First-principles data

Compound, Symmetry, Case, Theory, Remark, Result
CaCuSb, P63/mmc, "neutral Sb vacancy, 24-atom cell, from the pure elements", r²SCAN, -, E_form 3.81 eV
Ta2Te3, -, "substitutional S impurity at the Te site (S_{Te}) (site 1 of 3) in a sheet, substituted fraction x = 1/18", TM, doubtful, work function Φ 4.25 eV
cubic V6GaPd, No. 200, -, r²SCAN, -, lattice parameter a 4.772 Å; volumetric mass density 7.363 g/cm3; average distance from each atom to its closest neighbor 2.451 Å; mean Pd–neighbor distance (12 nearest neighbors) 2.666 Å
cotunnite hafnium oxide, No. 62, "(010) slab, thickness t = 4.9 Å", r2SCAN+rVV10, -, surface formation energy 1.40 J m-2
TeSe2, -, "neutral vacant Te site (Vac_{Te}) in a sheet, supercell of 36 atoms, under selenium-rich conditions", r2SCAN+rVV10, doubtful: it includes the strain energy of another functional's geometry, E_form 3.24 eV
tetragonal Ru5Ir4, No. 139, -, GGA-PBEsol, -, enthalpy of formation -0.01 eV atom⁻¹
Sr2CeIrO6, P21/c, "(010) surface, 5.8 Å film", GGA-PBEsol, -, maximum site-projected spin moment 0.384 Bohr magnetons
orthorhombic Mg4YAg, No. 51, "substitutional Zn impurity at the Mg site (Zn_{Mg}) (next to 2 Ag, 8 Mg and 2 Y), substituted fraction x = 1/16", r²SCAN, -, lattice parameter a 8.738 Å; b-axis length 4.078 Å; length of lattice vector c 7.675 Å; ⟨d⟩ from the doped site to its 12 NNs 3.101 Å; change in average atomic volume -1.846 %
cubic Rh3Sn, No. 221, "substitutional Zn impurity at the Sn site (Zn_{Sn}), 25% Zn doping", GGA-PBEsol, -, density of electronic states g(E) within roughly 0.4 eV on either side of the Fermi level 1.115 states/eV per atom
monoclinic silicon ditelluride, No. 14, "2D form, 2-layer-thick film", mTASK, -, ionization energy 5.34 eV
BeZnTe2, I-42d, "substitutional B impurity at the Zn site, site fraction 1/8", r2SCAN+D4, -, calculated largest gap near E_F 1.261 eV; calculated energy gap between occupied and unoccupied states 0.000 eV
monoclinic Sr3CaIr2Au2In8, No. 8, -, r²SCAN, -, calculated E_gap 0.00 eV